Simulation summary

When InAlS$_3$ (P6$_3$/mmc, No. 194) is calculated with SevenNet-0 (machine-learned potential), the polycrystalline shear modulus in the Voigt-Reuss-Hill approximation is 21.89 GPa, the Hill Young's modulus E$_H$ is 59.93 GPa, the elastic stiffness constant C$_{11}$ is 95.70 GPa, the elastic stiffness constant C$_{12}$ is 72.83 GPa, the elastic stiffness constant C$_{13}$ is 54.63 GPa and the elastic stiffness constant C$_{33}$ is 133.0 GPa.